Computed values

Crystal  System  Theory  Remark  Result
zinc- and titanium-codoped wurtzite AlN, with 8.33% and 8.33% of cation sites occupied, respectively  (0001) thin film, in-plane biaxial strain +1%, one Al40Zn4Ti4N48 quasirandom supercell, homogeneous ferroelectric switching along the path through the planar h-BN-like configuration  LDA  not checked against measurements  switching barrier 253.7 meV per formula unit; energy of the reversed state relative to the start, with the dopants left in place 2.6 meV per formula unit; spontaneous polarization (half the charge switched along c) 125.9 μC/cm²
magnesium- and silicon-codoped wurtzite AlN, with 16.7% and 16.7% of cation sites occupied, respectively  (0001) thin film, -2% epitaxial strain, one Al32Mg8Si8N48 SQS supercell, lowest unconstrained path found for ferroelectric switching of 48 f.u.  LDA  not checked against measurements  switching barrier 90.8 meV per formula unit